Computed values

With HSE06+D3(BJ), we obtain for InGaTe3 (space group Cmc21) (+4.5% uniaxial strain along [100], other dimensions held) a calculated smallest direct gap of 1.064 eV, an energy relative to the unstrained cell of 13.82 meV/atom and a uniaxial stress, positive in tension of 3.044 GPa.